Computed values

Sr5AgO6 [#12], (010) face, 10.5 Å slab | r²SCAN | density of states within about 0.2 eV of the Fermi energy: 0.396 states/eV per atom
ZrAgAl [#63] | HISS | density of states within about 0.2 eV of the Fermi energy: 0.343 states/eV per atom
CaP3 [#12], (110) face, 10.6 Å slab | r²SCAN | density of states within about 0.2 eV of the Fermi energy: 0.434 states/eV per atom
La6CO5 [#12], (010) face, 16.4 Å slab | GGA-PBEsol | density of states within about 0.2 eV of the Fermi energy: 0.483 states/eV per atom
CaMgY2 [#123], (110) face, 10.6 Å slab | WC | density of states within about 0.2 eV of the Fermi energy: 1.530 states/eV per atom
B11 TiAg | GGA-PBEsol (remark: doubtful) | density of states within about 0.2 eV of the Fermi energy: 0.564 states/eV per atom | mean carrier speed at the Fermi energy: 2.446 10⁵ m/s
Mg2In7 [#162], (10-11) face, 8.4 Å slab | HSEsol (remark: doubtful) | density of states within about 0.2 eV of the Fermi energy: 0.352 states/eV per atom
Ca2Zn3Ge [Pmc21], (010) surface, 7.7 Å film | HSE06 (remark: doubtful) | density of states within about 0.2 eV of the Fermi energy: 0.470 states/eV per atom
TiCo2Al [#44] | r²SCAN | density of states within about 0.2 eV of the Fermi energy: 0.624 states/eV per atom | mean carrier speed at the Fermi energy: 2.855 10⁵ m/s
Sr2CaGa2Ge2 [Immm], (010) surface, 4.6 Å film | r²SCAN+SOC | density of states within about 0.2 eV of the Fermi energy: 0.819 states/eV per atom
Ti5Pd [#123], (110) face, 4.1 Å slab | HSE12s | density of states within about 0.2 eV of the Fermi energy: 0.789 states/eV per atom
CaRhSb2 [#129] | HSE12 (remark: doubtful) | density of states within about 0.2 eV of the Fermi energy: 0.435 states/eV per atom
NbIr5Ga4 [#123] | GGA-PBEsol | density of states within about 0.2 eV of the Fermi energy: 0.289 states/eV per atom | G_VRH: 94.33 GPa | VRH Young's modulus: 251.9 GPa | C11: 427.0 GPa | C12: 140.9 GPa | C13: 214.5 GPa
ScInAl, thin film exposing the (11-20) face, approx. thickness 14 Å, Mg instead of the outermost Al | GGA-PBEsol | density of states within about 0.2 eV of the Fermi energy: 0.610 states/eV per atom
La3Au2Si4 [#12] | v2-sregTM | density of states within about 0.2 eV of the Fermi energy: 0.500 states/eV per atom
BaMg2Si2 [I4/mmm], (100) surface, 9.2 Å film | HSEsol | density of states within about 0.2 eV of the Fermi energy: 0.202 states/eV per atom
Ca3RhCu [#59], (001) face, 12.9 Å slab | GAM | density of states within about 0.2 eV of the Fermi energy: 0.683 states/eV per atom
Sc5Ru4Rh [#123], (110) face, 4.5 Å slab | HISS | density of states within about 0.2 eV of the Fermi energy: 0.487 states/eV per atom
CoNi [#62], (001) face, 9.9 Å slab | AM05 (remark: doubtful) | density of states within about 0.2 eV of the Fermi energy: 1.234 states/eV per atom | spin polarization near the Fermi level: -83.08 %
ScZr2Zn5 [#139] | LDA | density of states within about 0.2 eV of the Fermi energy: 0.505 states/eV per atom
TaRh4Al5 [#123], (110) face, 8.3 Å slab | GGA-PBEsol | density of states within about 0.2 eV of the Fermi energy: 0.476 states/eV per atom
NbRu2Fe [#123], (110) face, 11.0 Å slab | r²SCAN | density of states within about 0.2 eV of the Fermi energy: 0.606 states/eV per atom | spin polarization near the Fermi level: -1.58 % | highest spin magnetic moment among all atomic sites: 3.441 μB
CaNi2In2 [C2/m], (001) surface, 9.7 Å film | GGA-PBEsol (remark: doubtful) | density of states within about 0.2 eV of the Fermi energy: 0.653 states/eV per atom
Ca2Pd3 [#127] | GGA-PBEsol (remark: doubtful) | density of states within about 0.2 eV of the Fermi energy: 0.341 states/eV per atom